First-principles data

Within DFT (r2SCAN), monoclinic Ba$_{2}$Rh$_{2}$In [C2/c, #15] is found to have a volume per atom of 26.9 A^3/atom.

Within HSEsol, monoclinic Zn$_{23}$Be$_{8}$PdTe$_{32}$ [C2, #5] is found to have a net spin moment of 0.00 μ_B/atom.

Within DFT (r2SCAN), the (11-1) surface of MgIrO4 [P21/c] is found to have a ΔE$_{ads}$(OOH) at the r²SCAN level of 4.33 eV.

orthorhombic Ru$_{2}$TiAl [Pmma, #51] was studied in OFR2, where its net spin moment equals 0.00 μ_B/atom.

Within DFT (r2SCAN), triclinic GdHf$_{3}$Ti$_{8}$O$_{23}$Cl [P1, #1] (remark: the magnetic order is undecided) is found to have a maximum magnetic moment on an individual atom of 6.79 μ_B and a saturation magnetic polarisation J$_{s}$ of 0.19 T.

Within DFT (r2SCAN), a (10-13)-oriented surface of hexagonal Hf$_{2}$BN [P6$_{3}$/mmc, #194] is found to have a surface energy of 2.47 J m⁻².

HfZr2S6 [P-31m] was studied in r2SCAN+rVV10, where its volume per atom equals 22.7 A^3/atom.

orthorhombic SrCe$_{2}$O$_{4}$ [Cmcm, #63] was studied in DFT (r2SCAN), where its E$_{f}$ equals -3.42 eV atom⁻¹.

tetragonal Cu$_{11}$O$_{3}$ [I-4m2, #119] was studied in DFT (r2SCAN) (remark: the magnetic order is undecided), where its net spin moment equals 0.02 μ_B/atom.

orthorhombic ScRh$_{5}$ [Cmmm, #65] was studied in DFT (r2SCAN), where its E$_{f}$ equals -0.40 eV atom⁻¹.

The (100) surface of Pd7Se6 [Pm-3m] was studied in DFT (r2SCAN) (remark: on the Pd7Se4 side of (100), next to Pd), where its CH$_{4}$ dissociation barrier starting from the gas-phase molecule at the r2SCAN level equals 0.70 eV, its dissociation barrier of adsorbed CH$_{4}$ (r2SCAN) equals 0.95 eV, its energy of the CH$_{4}$ dissociation transition state with the r2SCAN functional equals 0.70 eV and its r2SCAN dissociative adsorption energy of CH$_{4}$ (adjacent fragments) equals 0.50 eV.

Within r2SCAN+U, orthorhombic TbCoO$_{3}$ (terbium cobaltite) [Pnma, #62] (remark: 4f moments left out) is found to have a net spin moment of 0.00 μ_B/atom.

ZrSe2 [P63/mmc] was studied in hybrid DFT (HSE06), where its E$_{f}$ equals -1.51 eV atom⁻¹.

Within DFT (r2SCAN), orthorhombic Ca$_{4}$Bi$_{2}$O [Pnma, #62] is found to have an E$_{f}$ of -1.73 eV atom⁻¹.

Mn5GeB2 [I4/mcm] was studied in DFT (r2SCAN), where its E$_{f}$ equals -0.26 eV atom⁻¹.

Within DFT (r2SCAN), cubic KNa$_{2}$BiTe$_{3}$ [P2$_{1}$3, #198] is found to have an E$_{f}$ of -0.86 eV atom⁻¹.

monoclinic FeCoSi$_{2}$ [P2$_{1}$, #4] was studied in DFT (r2SCAN), where its incompressibility equals 234 GPa.

AcTaO4 [I41/a] was studied in DFT (r2SCAN), where its crystal density equals 8.54 g/cm^3, its energy relative to competing phases equals 25 meV per atom and its cohesive energy of the solid equals 7.31 eV atom⁻¹.

Within DFT (r2SCAN), a (1 0 -2)-oriented surface of monoclinic LiAc$_{2}$AgO$_{4}$ [P2$_{1}$, #4] is found to have a surface energy of 0.86 J m⁻².

tetragonal BaPdGa$_{6}$ [P4/mmm, #123] was studied in r2SCAN+rVV10, where its incompressibility equals 72 GPa.

Within DFT (r2SCAN), cubic Pt$_{4}$Si$_{7}$ [P-43m, #215] is found to have a net spin moment of 0.00 μ_B/atom.

tetragonal Na$_{2}$(BH$_{4}$)Cl [P4/nbm, #125] was studied in hybrid DFT (HSE06), where its computed E$_{g}$ (direct) equals 7.31 eV.

Within hybrid DFT (HSE06), rhombohedral CuSc$_{3}$SiS$_{7}$ [R-3, #148] is found to have a computed energy band gap of 2.23 eV.

tetragonal Li$_{3}$Ti$_{5}$Ir$_{3}$Pt$_{2}$Sn$_{5}$ [I-4m2, #119] was studied in r2SCAN+rVV10, where its E$_{f}$ equals -0.81 eV atom⁻¹.

Within r2SCAN+rVV10, orthorhombic GaBrCl$_{2}$ [Fddd, #70] is found to have a net spin moment of 0.00 μ_B/atom.

A (0 0 1)-oriented surface of orthorhombic MnIrBi$_{4}$ [P2$_{1}$2$_{1}$2, #18] was studied in r2SCAN+rVV10, where its surface energy equals 0.81 J m⁻².

Within r2SCAN+rVV10, monoclinic InAl$_{2}$Sb$_{3}$ [Cc, #9] is found to have a shear modulus G of 29 GPa and an elastic modulus (E) of 73 GPa.

Within DFT (r2SCAN), SrPd [Fm-3m] (no spin) is found to have a volume per atom of 29.2 A^3/atom.

Within DFT (r2SCAN), rhombohedral TiTa$_{2}$Au$_{2}$C$_{2}$ [R-3m, #166] is found to have a volume per atom of 13.9 A^3/atom.

A (0 1 0)-oriented surface of orthorhombic Y$_{2}$Se$_{3}$ (yttrium(III) selenide) [Fddd, #70] was studied in the study of adsorption in HSE06+D4 (starting from r2SCAN's structures), where its adsorption energy of oxygen from HSE06 with the D4 dispersion correction equals 1.02 eV, its adsorption energy of sulfur from HSE06 with the D4 dispersion correction equals -0.35 eV and its oxygen adsorption energy minus sulfur adsorption energy using HSE06 with the D4 dispersion correction equals 1.37 eV.

cubic Y$_{4}$Ge$_{3}$ [I-43d, #220] was studied in r2SCAN+rVV10, where its shear modulus G equals 48 GPa and its elastic modulus (E) equals 118 GPa.

Within r2SCAN+rVV10, a (2 0 3)-oriented surface of orthorhombic W$_{3}$SeS$_{5}$ [Cmc2$_{1}$, #36] (remark: may be polar) is found to have a surface energy of 1.27 J m⁻².